First-principles data

DFT (r2SCAN) predicts that HfZr2C2N in P3m1 has a heat of formation of -1.42 eV atom⁻¹. SCAN predicts that hexagonal scandium cadmium germanide ScCdGe in P6$_{3}$mc (remark: doubtful: it includes the strain energy of another functional's geometry) has a heat of formation of -0.41 eV atom⁻¹. DFT-PBEsol predicts that tetragonal intermetallic Ti$_{2}$CuIn in I4/mmm has a heat of formation of -0.13 eV atom⁻¹. DFT-PBEsol gives NbCu in I41/amd a heat of formation of 0.20 eV atom⁻¹.